Simulation summary

MnNiCo$_2$ in P4mm / PET-OMat-S (machine-learned potential) / formation energy per atom: 0.01 eV atom⁻¹